First-principles data

We ran LDA on tetragonal CSi9 (#119) and found that its E_form is 0.2 eV per atom.